## PtCu3 in P6_3/mmc, no. 194, (0001) facet, 10.6 Å thick film
TM results
remark: doubtful: it includes the strain energy of another functional's geometry
γ_surf: 2.0 J m-2

## ordered In0.5Ga0.5N in Cm, no. 8, substitutional zinc impurity at the indium site (site 2 of 4), 1 out of 8
r2SCAN results
a-axis length: 22.39 Å
length of lattice vector b: 3.318 Å
lattice parameter c: 5.855 Å
mean dopant-site bond length (CN = 4): 2.052 Å
change in cell volume per atom: -1.600 %

## Ti4NbGa3 in I4/mcm, no. 140, (101) facet, 6.7 Å thick film
PBEsol results
net magnetization: 0.2 μ_B/atom

## La8PtGe5 in I-4, no. 82, neutral lanthanum-site vacancy (9-fold site), calculated in a cell of 28 atoms
PBEsol results
calculated gap between the highest occupied and lowest unoccupied levels: 0.000 eV

## ScRh3 in Pm-3m, no. 221, (111) facet, 4.5 Å thick film
OFR2 results
remark: doubtful: it includes the strain energy of another functional's geometry
γ_surf: 2.1 J m-2

## La2AsBi in R-3m, no. 166
PET-OMat-S (machine-learned potential) results
average volume per atom: 33 Å3/atom

## CsNiI3 in P6_3/mmc, no. 194, (10-10) facet, 20.5 Å thick film
HSE06 results
remark: not the ground state
valence band maximum below the vacuum level: 5.5 eV

## anti-ThCr2Si2-type La2BiO2, substitutional yttrium impurity at the bismuth site, 1 out of 5
HSE06 results
N(E) within ~0.4 eV of E_F: 0.142 states/eV per atom

## ZnAl3, (110)-oriented film, ~8 Å thick ({100} of the parent cubic lattice), outermost Al replaced by Ga
r2SCAN results
N(E) within ~0.2 eV of E_F: 0.432 states/eV per atom

## KCrSeTe in R3m, no. 160
LDA results
maximum spin magnetic moment on a single atom: 3.502 Bohr magnetons

## Ta3CSe3 in R-3, no. 148
rVV10 results
c33: 71.55 GPa
c44: 12.85 GPa
ν (Hill average): 0.285

## Sr6RhPt in P-31c, no. 163, neutral rhodium-site vacancy, supercell size: 32 atoms, reference: pure elements
optB88-vdW results
remark: doubtful: it includes the strain energy of another functional's geometry
energy of formation: 1.1 eV